the gas-phase ligand exchange SnH2Cl2 + AlH3 → SnH3Cl + AlH2Cl / r2SCAN-D4//ωB97X-D3(BJ) (remark: not checked against measurements) / ΔH_rxn at 298 K: -81.4 kJ mol⁻¹
gas-phase ligand exchange Cu(iPr-amd) + SiCl4 → CuCl + SiCl3N(C(CH3)(NCH(CH3)2))(CH(CH3)2), iPr-amd: N,N'-diisopropylacetamidinate / r2SCAN-D4//ωB97X-D3(BJ) (remark: not checked against measurements) / ΔH_rxn at 298 K: -44.5 kJ mol⁻¹
the gas-phase oxidative addition Rh(CH2CHCH2)(CO)2 + HF → RhH(CH2CHCH2)F(CO)2 / CCSD(T)//ωB97X-D3(BJ) (remark: the same calculation in ωB97M-V missed its lab check on transition metals' reaction enthalpies; the path may end in a higher isomer of the product) / ΔH_rxn at 298 K: 51.6 kJ mol⁻¹
NbH2Cl3 + AlH3 → NbH3Cl2 + AlH2Cl (gas-phase ligand exchange) / PW6B95-D3(BJ)//ωB97X-D3(BJ) (remark: not checked against measurements) / ΔH_rxn at 298 K: -31.1 kJ mol⁻¹